According to SevenNet-l3i5 (machine-learned potential), KMoS2 (space group P-1) (remark: doubtful) has a bulk modulus of 79 GPa.
According to GGA-PBEsol, zinc blende aluminium antimonide ((111) biaxial strain, ε∥ = +3%, ε⊥ = 0) has a mean distance to the nearest neighbour of 2.700 Å, a shortest distance from Sb to its first shell of neighbours of 2.700 Å and a longest distance from Sb to its first shell of neighbours of 2.733 Å.
According to GGA-PBE, Ag₅AlLa₂ (space group R-3m) has a volume of 23 Å³ per atom.
According to GGA-PBE, an ultrathin sheet of GeIn₂Te₄ has a work function of 5.2 eV.
At the PET-OMAD-S (machine-learned potential) level, Bi₃GaIn₂ (space group P3m1) shows a bulk modulus of 36 GPa.
According to GFN1-xTB (tight binding), Mo₂S₃Se₅W₂ (space group Pm) ((001) biaxial strain, ε = +1.2%) has a volume of 19 Å³ per atom.
At the WC level, HgZn3S2Se2 (space group Amm2) (+2% biaxial strain in the (010) plane, other dimensions held) shows an electron effective mass of 0.07 electron masses.
At the HSE06@PBE level, an ultrathin sheet of HfS₈Sn₃ (+1% in-plane biaxial strain) shows a theoretical band gap of 1.8 eV.
According to GGA-PBEsol, GaAl3O6 (space group R3) (-1% uniaxial strain along [11-20]) has an electron effective mass of 0.38 electron masses.
At the GGA-PBEsol level, Mn₂S₄Sn (space group Cmmm) ((001) biaxial strain, ε = +2.4%) shows a largest spin moment on one atom of 4.120 μB, an energy relative to the unstrained cell of 6.742 meV/atom and a mean in-plane stress, positive in tension of 2.464 GPa.
At the HSE06@PBE level, HLiO (space group Pmc2₁) shows a theoretical band gap of 6.3 eV.
At the GGA-PBE level, iron disulphide (FeS₂) (space group Pnnm) (keeping the FeSe₂ lattice) shows an elastic Debye temperature of 508.2 K. In the lab, unstrained FeS2 (Pa-3) shows a Debye temperature of 645 K (calorimetric, from T^3 region of heat capacity).